When the (C_B–V_B) defect complex in c-BN (charge +1, spin 3/2, about Cs symmetry, nucleus: B with 4 N at 1.52 to 1.59 Å, 4.08 Å from the atom with the most spin, mean of 2 alike) is calculated with PBEsol on HSE06 geometries, the isotropic ¹¹B hyperfine coupling constant is -4.62 MHz, the axial part b of the boron-11 hyperfine tensor (where A∥ = a + 2b) is 0.94 MHz and the net unpaired spin inside the atomic Voronoi polyhedron is 0.001 electrons.